[r2SCAN] Pt6PdNi (P4/mmm), neutral Pt vacancy (next to 4 Ni and 8 Pt), 32-atom cell (remark: doubtful: the cells may be in different spin or electronic states, so their differences needn't come from the stated change): density of states within about 0.4 eV of the Fermi level = 1.122 states/eV per atom, spin polarisation near the Fermi level = -21.11 %, net spin moment of the cell = 9.181 μB, largest spin moment on one atom = 1.122 μB